crystal & space group & system & method & remark & result \\
\hline
reaction Hf(SiH$_3$)Cl$_3$(g) + e⁻ → HfCl$_3$⁺(g) + SiH$_3$(g) + 2e⁻ & - & - & r2SCAN-D4//ωB97X-D3(BJ) & not checked against measurements & 0 K thermochemical threshold energy 10.28 eV \\
diamond cubic Si & - & interstitial Na, +1 charge state, 1 × 10²⁰ defects per cm³, excluding phonon scattering by free carriers & r2SCAN + T-matrix and Boltzmann transport & this method missed its lab check on dopants that give free carriers & relative lowering of the 300 K lattice thermal conductivity 32 %; increase in inverse thermal conductivity at 300 K 2.8 m K/kW \\
gas-phase reaction Hf(N(CH3)2)4 + SiH3NHSiH3 → Hf(N(SiH3)2)(N(CH3)2)3 + HN(CH3)2 & - & second reactant: a molecular model of an imide bridge; surface modeled: silicon nitride & ωB97M-V//ωB97X-D3(BJ) & not checked against measurements & Δ‡H at 298 K (singlet PES, referenced to separated reactants) -13.5 kJ/mol \\
Si$_3$H$_8$_ads → SiH$_3$SiH$_2$_ads + SiH$_3$_ads on the Ni/Si-terminated (111) face of NiSi (areal density of preadsorbed Si = 2.6 nm⁻²) & - & in-plane cell area 1.16 nm² & RPBE//rev-vdW-DF2 & DFT didn't follow the whole path & transition-state energy relative to the separately adsorbed products 2.04 eV; E$_{TS}$ − E(gas-phase reactant) 1.36 eV; transition-state energy relative to that on the clean surface, both referenced to the gas phase 0.21 eV \\
decomposition of CH$_3$OH* to CH$_2$OH* + H* over Mo(110) in the presence of coadsorbed cyclopentadienyl (Cp) at 2.3 nm⁻² & - & in-plane cell area 1.75 nm² & rev-vdW-DF2 & this method missed its lab check on clean surfaces' barriers & activation energy from the adsorbed reactant 0.74 eV; transition-state energy relative to the separately adsorbed products 1.24 eV \\
amorphous InGaZnO$_4$ & - & In atom (bonded to 6 O; 3.84 Å from the defect) at an O vacancy holding two H (charge 0; as two H on metals; the missing O was bonded to 2 In and 1 Ga; nearest metals In at 2.0 Å, Ga at 2.0 Å, In at 2.9 Å, Ga at 3.6 Å and Ga at 3.9 Å) & r²SCAN & not checked against measurements; a learned potential made the glass; includes a lasting rearrangement of the glass; with the core hole its sign may differ & initial-state In 1s core-level shift (CLS) from the mean In binding energy in the defect-free film -0.26 eV; initial-state indium 1s core-electron binding energy minus that of the same atom without the defect 0.07 eV \\
ZrO$_2$ in the tetragonal P42/nmc structure with Sm replacing 18.8% of the cations, charge-balanced by vacancies on 4.69% of the O sites & - & zero external stress, random alloy modelled by one Zr$_{26}$Sm$_6$O$_{61}$ SQS & LDA & not checked against measurements; the tetragonal cell is distorted, and is tetragonal only on average; nearer to cubic than to tetragonal & minimum pseudocubic lattice parameter 5.106 angstrom; median of the three pseudocubic lattice parameters 5.111 angstrom; longest cell edge in the pseudocubic setting 5.115 angstrom \\
gaseous RuBr2(CO)2⁺ & - & doublet, cation of: dibromodicarbonylruthenium & ωB97X-D3(BJ) & a ground state's spin is unsure & net Hirshfeld charge on the Ru atom 0.54 e; partial charge per Br atom (Hirshfeld) 0.05 e; Hirshfeld charge q(CO) of each carbonyl ligand 0.18 e; Hirshfeld N$_α$ − N$_β$ for the Ru atom 0.38; integrated spin density on each Br atom (Hirshfeld partitioning) 0.32; net spin population on each carbon monoxide ligand by Hirshfeld partitioning -0.01 \\
N(CH3)2 group transfer from adsorbed Al(N(CH3)2)Cl2 to the Al-terminated Al3Ti(110) surface leaving adsorbed AlCl2 & - & - & rev-vdW-DF2 & this method puts whole depositions too far uphill & ΔE$_{rxn}$ (species adsorbed separately) 0.33 eV \\
an isolated pair of neutral Cs and W atoms & - & lowest electronic state found & scalar-relativistic r2SCAN & - & HOMO energy at 0.4 Å -2.75 eV; HOMO energy at 0.45 Å -5.26 eV; HOMO energy at 0.5 Å -3.73 eV; HOMO energy at 0.6 Å -1.94 eV; HOMO energy at 0.7 Å -3.42 eV; HOMO energy at 0.8 Å -3.61 eV \\
beta-Ga2O3 & C2/m & As on O's site, on the O site with 3 Ga neighbours at a mean 1.87 Å, net spin 1 μB at charge +2 and 0 μB at charge +1, in a metastable form at charge +2 & r²SCAN & one charge is never the lowest (negative U); such values missed their lab check & Franck–Condon shift d$_{FC}$ in charge state +2, from the geometry of charge state +1 0.81 eV; dimensionless Huang–Rhys coupling constant S for the defect relaxing in charge state +2 from its charge +1 geometry 23; effective phonon energy at charge +2, +2/+1 configuration coordinate 26 meV; Franck–Condon shift d$_{FC}$ in charge state +1, from the geometry of charge state +2 1.04 eV; dimensionless Huang–Rhys coupling constant S for the defect relaxing in charge state +1 from its charge +2 geometry 28; effective phonon energy at charge +1, +2/+1 configuration coordinate 31 meV \\
gas-phase dissociation ZrMe(OMe)⁻ → Zr(OMe) + CH3⁻ & - & - & ωB97M-V//ωB97X-D3(BJ) & not checked against measurements & 0 K dissociation energy 3.39 eV \\
non-crystalline In–Ga–Zn oxide with [In]:[Ga]:[Zn] = 1:1:2 & - & O atom (bonded to 1 In and 3 Zn; 2.99 Å from the defect) at interstitial H (charge -1; as H on metal; nearest metals Zn at 1.7 Å, In at 2.0 Å, Zn at 2.5 Å, Ga at 3.1 Å and Zn at 3.1 Å) & r²SCAN & such values missed their lab check; a learned potential made the glass; usually not the lowest form at this charge & nuclear quadrupole coupling constant C_Q of ¹⁷O -2.36 MHz; asymmetry parameter η of the electric field gradient tensor 0.34 \\
a-SiO$_2$ (4.1 OH/nm²) & - & HfCl4 adsorbed on a full inhibitor layer of tris(dimethylamino)(methyl)silane (bound by SiMe(NMe2)3 + H* → SiC5H15N2* + C2H7N; 1.4 per nm²), less one molecule per cell,, A = 1.45 nm² per cell & optB88-vdW//r2SCAN+rVV10 & not checked against measurements; one patch of a glass that a learned potential made; the slab has a lower form & molecular adsorption energy, E(surface + molecule) − E(surface) − E(molecule) -1.46 eV \\
Al/Nb co-doped orthorhombic Pbcn Hf$_{0.5}$Zr$_{0.5}$O$_2$ with 12.5% Al and 12.5% Nb on the cation sites & - & zero external stress, random alloy modelled by one Hf$_{12}$Zr$_{12}$Al$_4$Nb$_4$O$_{64}$ SQS & r²SCAN & not checked against measurements & calculated band gap (counting any defect levels) 3.75 eV \\
reaction ring-C6* → chain-C6* on Ni-terminated δ-Ni2Si(100) (axes b < a < c) & - & chain-C6: a chain of bare carbon atoms, ring-C6: a ring of bare carbon atoms & harmonic transition-state theory on rev-vdW-DF2 & this method missed its lab check on barriers & lg(k$_{fwd}$/s⁻¹) at 200 °C 10.0; lg(k$_{fwd}$/s⁻¹) at 300 °C 10.5; lg(k$_{fwd}$/s⁻¹) at 400 °C 11.0; log10(k_−1/s⁻¹), reverse step, T = 300 °C -4.3 \\